Calculated properties

SiH4 adsorbed on α-cristobalite SiO2(101) with 4.9 OCH3 per nm², coverage 0.61 per nm², intact
functional: RPBE-D3//r2SCAN+rVV10
remark: not checked against measurements
adsorbate binding energy Eb (more negative = stronger binding): -0.19 eV